Simulation summary

## ErSbO4 (space group P-1, no. 2)
DFT (r2SCAN) results
ΔE_f: -2.65 eV per atom

## Sc4C2S (space group R-3m)
r²SCAN+rVV10 results
ΔE_f: -1.16 eV per atom

## PbCN2 (space group Pnma, no. 62)
r²SCAN+rVV10 results
ΔE_f: 0.03 eV per atom

## TiFeCo4Si2 (space group P4/mmm), (312) surface
DFT (r2SCAN) results
surface energy per unit area: 2.73 J/m^2

## La4PdCu3 (space group Pm)
DFT (r2SCAN) results
bulk modulus K: 56 GPa

## Ni5Si2 (space group Cccm, no. 66)
RPBE results
remark: −0.03 eV on another face
RPBE adsorption energy difference ΔE_H − ΔE_OH: -0.28 eV

## NdPt (space group Pnma)
DFT (r2SCAN) results
shear modulus G: 32 GPa
Young's modulus of elasticity: 86 GPa

## Sn3Te2Se (space group P-3m1, no. 164)
DFT-PBEsol results
shear modulus G: 31 GPa
Young's modulus of elasticity: 78 GPa

## Ir2VTe2 (space group Pnma, no. 62)
r²SCAN+rVV10 results
ΔE_f: -0.29 eV per atom

## La2Ti3O9 (space group Pmmm, no. 47)
DFT (r2SCAN) results
computed energy gap: 2.16 eV

## TbAu2Al2 (space group P4/nmm), (100) surface
DFT (r2SCAN) results
surface energy per unit area: 1.39 J/m^2

## Ba2SbI (space group R-3m)
hybrid DFT (HSE06) results
computed minimum direct energy gap: 1.60 eV